DFT results

Q: What does MACE-MPA-0 (machine-learned potential) give for SnGeSi10 [Cm] (-1% (100) biaxial strain)?
A: The strain energy per atom is 2.447 meV atom⁻¹ and the average in-plane stress (σxx + σyy)/2 (tensile > 0) is -1.793 GPa.